{"formula": "N2 adsorbed on Ru(0001) precovered with 2.9 tmm per nm²", "case": "1.02 nm² cell, tmm: trimethylenemethane", "xc": "RPBE//rev-vdW-DF2", "remark": "the same calculation in rev-vdW-DF2 missed its lab check on clean surfaces", "ΔE_ads (negative for stable adsorption) [eV]": 0.45, "E_ads − E_ads(clean surface), positive if weaker [eV]": 0.76}
{"formula": "hexagonal La2O3", "sg": "P-3m1", "case": "Zr on La's site next to a vacancy of O, charge 0, spin 1/2, on the O site with 4 La at a mean 2.39 Å, about Cs symmetry, nucleus: La with 7 O at 2.37 to 2.77 Å, 5.04 Å from the atom with the most spin", "xc": "r2SCAN on HSE06 geometries", "remark": "hardly checked against measurements for such a metal; this charge is never the stable one; the orbital term is left out, and may be large; the isotropic part lacks core polarization", "isotropic HFCC for lanthanum-139 [MHz]": -7.42, "anisotropic HF constant b of ¹³⁹La (defined by A∥ = a + 2b) [MHz]": 2.06}
{"formula": "α-Ga2O3", "sg": "R-3c", "case": "interstitial Al, charge +3", "xc": "hybrid DFT (HSE06)", "Al–O interatomic distance (6 closest O neighbours) [Å]": 1.89, "radial force constant kr between Al and each of its 6 nearest O neighbours [eV/Å²]": 4.5, "Al–Ga interatomic distance (2 closest Ga neighbours) [Å]": 2.41, "radial force constant kr between Al and each of its 2 nearest Ga neighbours [eV/Å²]": 9.9}
{"formula": "(110)-oriented germanium in which every top surface atom carries one H atom", "case": "etch step (*Ge)GeF3 → *GeF + GeF2(g) (GeF2 leaving; once the site has reacted with 2 HF), 1.36 nm² surface cell", "xc": "transition-state theory on HSE06-D3(BJ)//r2SCAN+rVV10", "remark": "r2SCAN+rVV10 missed its lab check on barriers", "log10(k/s⁻¹) for barrier crossing at 25 °C": -0.2, "log10(k/s⁻¹) for barrier crossing at 250 °C": 5.6, "log10(k/s⁻¹) for barrier crossing at 600 °C": 8.7}